ωB97M-V//ωB97X-D3(BJ) predicts that gaseous Fe(NO)2 (name: dinitrosyliron) (remark: not checked against measurements; spin-contaminated) has a first vertical ionization energy of 8.49 eV, an EA_ad of 1.75 eV and a first VDE of the corresponding monoanion of 1.80 eV.

B2GP-PLYP-D3(BJ)//ωB97X-D3(BJ) gives gaseous Zr(OMe)4(SMe2) (name: (dimethyl sulfide)tetramethoxozirconium) (remark: not checked against measurements) a first vertical ionization energy of 8.81 eV and an ionization energy (adiabatic) of 7.82 eV.

ωB97M-V//ωB97X-D3(BJ) predicts that gaseous Y(NCO)3 (name: tris(isocyanato)yttrium) (remark: not checked against measurements) has a first vertical ionization energy of 10.78 eV, an ionization energy (adiabatic) of 10.14 eV, a vertical first electron affinity of 1.38 eV, an EA_ad of 1.58 eV and a first VDE of the corresponding monoanion of 1.86 eV.

r2SCAN-D4//ωB97X-D3(BJ) predicts that gaseous LaH(tBu)2 (name: bis(tert-butyl)hydridolanthanum) (remark: not checked against measurements) has a first vertical ionization energy of 6.56 eV, an ionization energy (adiabatic) of 5.90 eV, a vertical first electron affinity of 0.45 eV, an adiabatic electron affinity (rearranged anion) of 0.63 eV and an anion VDE (rearranged anion structure) of 0.69 eV.

PBE0-D3(BJ)//ωB97X-D3(BJ) predicts that gaseous Ge(hmds)(OH) (name: (bis(trimethylsilyl)amido)(hydroxo)germanium) (remark: not checked against measurements) has a first vertical ionization energy of 8.46 eV, an ionization energy (adiabatic) of 7.84 eV, an EA_ad of 0.52 eV and a first VDE of the corresponding monoanion of 1.09 eV.

r2SCAN-D4//ωB97X-D3(BJ) predicts that gaseous GeMe3(dmp) (name: (3-dimethylaminopropyl)trimethylgermane) (remark: not checked against measurements) has a first vertical ionization energy of 7.87 eV and an adiabatic ionization energy (AIE) including structural rearrangement of the cation of 7.05 eV.

r2SCAN-D4//ωB97X-D3(BJ) predicts that gaseous Ir(iPr-amd)(C2H4) (name: (N,N'-diisopropylacetamidinato)(ethylene)iridium) (remark: not checked against measurements) has a first vertical ionization energy of 6.06 eV, an ionization energy (adiabatic) of 5.89 eV, an EA_ad of 1.09 eV and a first VDE of the corresponding monoanion of 1.59 eV.